crystal; symmetry; observed; method; bulk modulus [GPa]
NiSb₂ (nickel diantimonide); Pnnm, #58; -; r²SCAN; 96
WKSbO₆; Ima2, #46; -; r²SCAN; 99
K₂CuF₄ (potassium tetrafluorocuprate(II)); Cmce, #64; K2CuF4 (tetragonal): bulk modulus 37.63 GPa (298 K, adiabatic, Hill average of single-crystal constants, Brillouin scattering); r²SCAN+U; 44
In₂CuY; I4/mmm, #139; -; r²SCAN+rVV10; 75
Ti₂HfC; Cmmm, #65; -; r²SCAN; 140
GaMg₃N; Pm3̄m, #221; -; r²SCAN; 81
Pt₂Te₂Se; R3̄m, #166; -; r²SCAN; 35
Bi₆In₂Sr₅; Pbam, #55; -; r²SCAN; 31
Sc₂Sr₃O₆; I4/mmm, #139; -; r²SCAN; 113
CaLiP; Pnma, #62; -; r²SCAN+U; 51
Co2VSi; Fm-3m; -; r²SCAN; 242
InY₂; P6₃/mmc, #194; -; r²SCAN+rVV10; 58
BiSn₂Ga; R3m, #160; -; r²SCAN+rVV10; 45
AgZr₅Sb₃; P6₃/mcm, #193; -; r²SCAN; 121
ordered Mg₁.₅Zn₀.₅Au; P3̄m1, #164; -; r²SCAN; 78
Sc₂CO; R3̄m, #166; -; r²SCAN; 173